DFT results

r2SCAN on r2SCAN+rVV10 geometries run on a-InGaZnO4 functionalized with OH at 6.9 groups/nm², F atom (bonded to C; one of 2 alike) of intact adsorbed CF2, coverage 0.86 × 10¹⁴ cm⁻² (remark: one small patch, and a learned potential made the glass; the surface is metastable, as it has a lower form; a bond of the surface opens) finished: ground-state q_Bader(F) = -0.68 e, final-state Bader charge of F, including the core-hole charge = 0.05 e, increase in the adsorbate's Bader electron population with the core hole (an overestimate of the charge transfer) = 0.35, highest minus lowest initial-state F 1s core-level shift (CLS) among like atoms = 0.11 eV